DFT results

Tl2ZrBr6 in C2/m by WC => calculated smallest direct gap 2.512 eV
MnMo2W in Imm2, #44 by r²SCAN => volume 14.5 Å³ per atom
BeGeSb2 in I-42d, #122 by PET-OMat-S (machine-learned potential) (remark: without LO-TO splitting) => top optical phonon 489 cm⁻¹
HfTiGe in P4/nmm, #129 by HSE (remark: doubtful: the average over energy may be far from the value at the Fermi level itself, and can even change the other way) => density of states within about 0.2 eV of the Fermi level 0.598 states/eV per atom
InScYN3 in P3m1, #156, (0001) in-plane biaxial strain of -2% by LDA => calculated smallest direct gap 1.756 eV
SnZn2SiAs4 in I-42m, #121 by r2SCAN+SOC => energy of formation -0.26 eV per atom
Al3PdZr2 in R-3m, #166 by HSE => bulk modulus 134 GPa
alpha-V2O5 in Pmmn, #59, (001) in-plane biaxial strain of +0.5% by PBE0 => calculated band gap 4.11 eV [experimental value: unstrained V2O5 (Pmmn): band gap 2.1 eV]
AlInCdSe4 in I-4, #82 by PET-OMat-S (machine-learned potential) => volume 28.9 Å³ per atom
AuSc2LiO2Te2 in P-4m2, #115 by r²SCAN => density 6.737 g/cm³, mean distance to the nearest neighbour 2.450 Å, lattice constant a 3.846 Å, lattice constant c 9.683 Å, mean distance from the Sc site to its 4 nearest neighbours 2.135 Å
InIrY2 in P4/mmm, #123 by GGA-PBEsol => volume 22.7 Å³ per atom
AuPtScMg in F-43m, #216, in the unit cell of MgScPtCu by rSCAN => calculated band gap 0.00 eV